Calculated properties

ZrSi2 (amorphous), melt-quenched, atoms at rest by r2SCAN + Kubo-Greenwood on PBEsol geometries (remark: this method missed its lab check on glasses; such Si-rich glasses come out far too low; a learned potential made the glass) → residual electrical resistivity ρ_res 160 micro-ohm cm
WC (tungsten monocarbide) (P-6m2), random vacancies on the C sublattice, 2.9 per 100 lattice sites, or 6% of the C sites, atoms at rest, averaged over directions by r2SCAN + Kubo-Greenwood on PBEsol geometries (remark: not checked against measurements; over 15% unsure, as the sampled cells differ; the extrapolation to zero broadening is over 20% unsure) → residual (zero-temperature) resistivity 54.6 micro-ohm cm, residual electrical resistivity normalized by defect concentration 19 μΩ cm per % of sites
NiSi (nickel monosilicide) (Pnma), chemical (antisite) disorder, long-range order parameter 0.75, where 1 is ordered and 0 random, atoms at rest, averaged over directions by r2SCAN + Kubo-Greenwood on PBEsol geometries (remark: not checked against measurements; the lattice partly rebuilt itself on relaxing; a cell changed shape, which a film might not allow; not fully relaxed) → residual (zero-temperature) resistivity 109 micro-ohm cm
Ir (iridium) (Fm-3m), randomly located oxygen interstitial defects (O_i), 5.8 per 100 lattice sites, atoms at rest, averaged over directions by LDA + Kubo-Greenwood on PBEsol geometries (remark: not checked against measurements) → residual (zero-temperature) resistivity 28.3 micro-ohm cm, residual electrical resistivity normalized by defect concentration 4.9 μΩ cm per % of sites
Al2Ti (Cmmm), random vacancies on the Ti sublattice, 6.2 per 100 lattice sites, or 19% of the Ti sites, atoms at rest, averaged over directions by LDA + Kubo-Greenwood on PBEsol geometries (remark: not checked against measurements) → residual (zero-temperature) resistivity 138 micro-ohm cm, residual electrical resistivity normalized by defect concentration 22 μΩ cm per % of sites
TaC (tantalum(IV) carbide) (Fm-3m), random vacancies on the C sublattice, 12.0 per 100 lattice sites, or 24% of the C sites, atoms at rest, averaged over directions by PBEsol + Kubo-Greenwood (remark: not checked against measurements) → residual (zero-temperature) resistivity 147 micro-ohm cm, residual electrical resistivity normalized by defect concentration 12 μΩ cm per % of sites
Ir80B20 (amorphous), melt-quenched, atoms at rest by LDA + Kubo-Greenwood on PBEsol geometries (remark: the same calculation in r2SCAN missed its lab check on glasses; a learned potential made the glass) → residual electrical resistivity ρ_res 104 micro-ohm cm
Mo2N (dimolybdenum nitride) (I41/amd), randomly distributed substitutional Cl on N sites, 12.0 per 100 lattice sites, or 36% of the N sites, atoms at rest, averaged over directions by PBEsol + Kubo-Greenwood (remark: not checked against measurements; the perfect host distorts too; even the perfect host changes shape in PBEsol, so it may not keep this structure; the lattice partly rebuilt itself on relaxing; a cell changed shape, which a film might not allow; not fully relaxed) → residual (zero-temperature) resistivity 149 micro-ohm cm, residual electrical resistivity normalized by defect concentration 12 μΩ cm per % of sites
Ti54B36N10 (amorphous), melt-quenched, atoms at rest by LDA + Kubo-Greenwood on PBEsol geometries (remark: the same calculation in r2SCAN missed its lab check on glasses; some light atoms bonded to each other; a learned potential made the glass) → residual electrical resistivity ρ_res 205 micro-ohm cm
Ta (Im-3m), randomly placed interstitial B atoms, 12.0 per 100 lattice sites, atoms at rest, averaged over directions by r2SCAN + Kubo-Greenwood on PBEsol geometries (remark: not checked against measurements) → residual (zero-temperature) resistivity 65.2 micro-ohm cm, residual electrical resistivity normalized by defect concentration 5.4 μΩ cm per % of sites
NiSi2 (Fm-3m), randomly placed interstitial H atoms, 12.1 per 100 lattice sites, atoms at rest, averaged over directions by LDA + Kubo-Greenwood on PBEsol geometries (remark: not checked against measurements; over 15% unsure, as the sampled cells differ; many defects may have changed form on relaxing; not fully relaxed) → residual (zero-temperature) resistivity 38.7 micro-ohm cm, residual electrical resistivity normalized by defect concentration 3.2 μΩ cm per % of sites
NbSi2 (niobium disilicide) (P6222), chemical (antisite) disorder, long-range order parameter 0.90, where 1 is ordered and 0 random, atoms at rest, averaged over directions by LDA + Kubo-Greenwood on PBEsol geometries (remark: not checked against measurements) → residual (zero-temperature) resistivity 152 micro-ohm cm